Simulation summary

Within ωB97M-V/SMD//B3LYP-D4, the aqueous cleavage of the Zr-O bond of ZrF3-OSi(OH)3 (a cluster model of a silicate of Zr) by H3PO4 (3 further explicit waters, etchant at 1 mol/L, a path on which the metal first binds the new group) (remark: this method missed its lab check; the metal has fewer neighbors than in many solids, so may react far more easily than its film; the metal may hold too few waters; ωB97M-V's barriers on metals are below measured ones; forms with a further bridge, which can be much lower, were left out) is found to have a gas-phase electronic contribution to the activation free energy at 25 °C of 63.5 kJ mol⁻¹, a continuum solvation contribution to the Gibbs energy of activation at 25 °C of -39.3 kJ mol⁻¹, a zero-point component ΔE_ZPE of the Gibbs activation energy at 25 °C of 1.5 kJ mol⁻¹, a thermal enthalpy term in the activation free energy at 25 °C of -0.2 kJ mol⁻¹ and a ΔG‡ − ΔH‡ at 25 °C (entropic term, −TΔS‡) of 0.9 kJ mol⁻¹.
Within r²SCAN, indium in place of an tungsten atom in amorphous Ni55W45 (site average) (remark: a learned potential made the glass) is found to have a QTAIM charge of In of 0.25 e, a Bader volume of In of 15.7 Å³, a μ(In) of 0 Bohr magnetons and a separation of the indium atom from its closest neighbor of 2.55 angstrom.
Within r2SCAN on HSE06 geometries, Hg_Ge in rutile germanium dioxide (P4_2/mnm) (charge state 0, spin S = 1, roughly D2h local symmetry) is found to have a net spin magnetization summed over all Ge sites of 0.00 electrons, a net spin magnetization summed over all Hg sites of 0.52 electrons and a net spin magnetization summed over all O sites of 1.49 electrons.
Within rev-vdW-DF2, the elementary step H2* → 2 H* on the Si-terminated (111) surface of NiSi2 bearing 13.0 preadsorbed Ni per nm² (in-plane cell area 1.15 nm²) (remark: this method missed its lab check on clean surfaces' barriers) is found to have an activation energy from the adsorbed reactant of 0.49 eV, a reverse activation barrier from the separately adsorbed products of 0.24 eV and a transition-state level on the energy profile, with the gas-phase reactant as zero of -0.02 eV.
Within HSE06 ΔSCF, an N atom (bonded to 3 Ga at 1.87 to 2.02 Å and 1 Al at 1.91 Å; 3.2 Å from the defect's centre; 1.0 Å into the Al0.25Ga0.75N from the interface at the Ga face (0001) of GaN) at an N vacancy (charge +3; 1.0 Å into the Al0.25Ga0.75N from the interface at the Ga face (0001) of GaN) in a stack of pseudomorphic Al0.25Ga0.75N on GaN(0001) (remark: atoms' shifts narrowly missed their lab check; one small model of the interface; the alloy is an ordered stand-in) is found to have a N 1s chemical shift relative to the same atom in the absence of the defect of 1.31 eV.
Within r²SCAN, an O atom (bonded to 1 In and 2 Ga; 3.57 Å from the defect) at interstitial H (charge +1; as a hydroxyl; nearest metals Ga at 2.3 Å, Ga at 2.4 Å, In at 2.5 Å, Ga at 3.0 Å and In at 3.0 Å) in amorphous indium gallium oxide with an atomic In:Ga ratio of 1:2 (remark: such values missed their lab check; a learned potential made the glass) is found to have a nuclear quadrupole coupling constant C_Q of ¹⁷O of 5.78 MHz and an EFG asymmetry parameter η of 0.15.
The H_i-v_B complex in c-boron nitride (charge -1, spin 1/2, about Cs symmetry, nucleus: N with 3 B at 1.48 to 1.50 Å, 2.77 Å from the atom with the most spin, mean of 2 alike) was studied in HSE, where its ¹⁴N HFC principal value A_ii (lowest in magnitude) equals 4.92 MHz, its intermediate-magnitude principal value of the ¹⁴N hyperfine tensor equals 4.96 MHz, its largest-magnitude principal value of the ¹⁴N hyperfine tensor equals 18.0 MHz and its core-polarization correction to the ¹⁴N Fermi-contact hyperfine coupling equals -4.08 MHz.
The H-O pair, with H interstitial and O substituting off-center for Ni, in orthorhombic nickel monosilicide (Pnma) (MnP prototype, 96-site cell, d = 4.38 Å, non-overlapping host neighbour shells, H neighbours: 3 Ni + 2 Si, O neighbours: 3 Si) was studied in r²SCAN, where its relaxation volume change ΔV_rel on pairing equals -0.2 Å³, its maximum displacement d_max of the host atoms equals 0.32 angstrom, its q_Bader(H) equals -0.28 e, its closest H-Ni contact equals 1.69 angstrom, its q_Bader(O) equals -1.74 e and its closest O-Si contact equals 1.73 angstrom.